We ran PBE+D3(BJ) on ReSe6SnW in Cm and found that its density of states within about 0.2 eV of the Fermi level is 0.340 states/eV per atom.